| Crystal | Functional | Remark | Lowest optical phonon at the zone centre (negative if imaginary) [cm⁻¹] |
|---|---|---|---|
| orthorhombic silicon diselenide | LDA | doubtful: it relaxed to a cell whose proportions differ from the given one's by over 8% | 49.77 |